At the PBEsol level, Sc5Al3Ir4Co2Ni2 [Pm] shows a near-Fermi-level density of states (DOS, window half-width ≈ 0.4 eV) of 0.507 states/eV per atom, a spin polarization near the Fermi level of 3.29 %, a highest spin moment of any atom of 0.414 μB and a Sc₄Ir₂CoNi–Al₄Ir₂CoNi mixing energy (R3̄m endmembers as reference) of 6.089 meV per atom.

According to MACE-MPA-0 (machine-learned potential), Co₄Ni₅Rh₂ [P1] has a B0 of 215 GPa.

According to CHGNet 0.3.0 (machine-learned potential), a (110) slab of strontium pyrovanadate (Sr₂V₂O₇) [C2/m] (17.6 Å thick) has a surface energy of 0.42 J/m².

According to HSE06, a (112̄0) slab of Ge₃HfLa [P6₃/mmc] (12.8 Å thick) has a near-Fermi-level density of states (DOS, window half-width ≈ 0.2 eV) of 0.237 states/eV per atom.

According to r2SCAN, W at the Mo position (W_{Mo}) in MoPd₆Zn [P4/mmm] (1 out of 4) has a near-Fermi-level density of states (DOS, window half-width ≈ 0.4 eV) of 0.537 states/eV per atom.

At the r2SCAN+D3(BJ)-ATM level, As at the Te position (As_{Te}) (site 1 of 2) in ordered ZnS₀.₃₇₅Se₀.₃₇₅Te₀.₂₅ [P3m1] (1 out of 6) shows a substitution energy of 0.75 eV.

According to r2SCAN+SOC, Cd substituting for Ag in Zr4Ag [I4/mmm] (1 in 5) has a near-Fermi-level density of states (DOS, window half-width ≈ 0.4 eV) of 0.963 states/eV per atom.

According to HSE06, a (010) slab of CuRh₅Y₆ [Cmmm] (7.2 Å thick) has a work function φ of 3.50 eV.

According to r2SCAN, a neutral Ta vacancy (V_{Ta}) in Mo₃Ta₂ [R3̄m] (supercell size: 35 atoms) has a near-Fermi-level density of states (DOS, window half-width ≈ 0.4 eV) of 0.617 states/eV per atom.

According to BLYP, Zn at the Al position (Zn_{Al}) (next to 4 Sb) in Al₂GaPSb₂ [P3m1] (1 out of 18) (remark: doubtful: it includes the strain energy of another functional's geometry) has a substitution energy of 0.91 eV.

According to PBEsol, thortveitite-type scandium pyrogermanate has an a-axis length of 6.514 angstrom, a unit-cell edge length b of 8.714 angstrom and a lattice parameter c of 4.929 angstrom.

At the HSE06 level, a (112̄0) slab of I₂KTl [R3̄m] (9.8 Å thick) shows an E_vac − E_CBM of 1.97 eV.

According to PBEsol, a (110) slab of Co₂FePt [P4mm] (3.7 Å thick) has a work function φ of 4.99 eV.

At the HISS+SOC level, a (001) slab of HfIn₂O₅ [Cmcm] (5.4 Å thick) shows a theoretical VBM–CBM gap of 3.73 eV.

At the HSE06 level, a (101̄0) slab of MoNi₅ [P6̄2m] (7.5 Å thick) (remark: doubtful: it includes the strain energy of another functional's geometry) shows a surface energy of 2.42 J/m².

At the HSE06 level, Ag₃AsSe₄ [Pmn2₁] shows a theoretical VBM–CBM gap of 0.93 eV.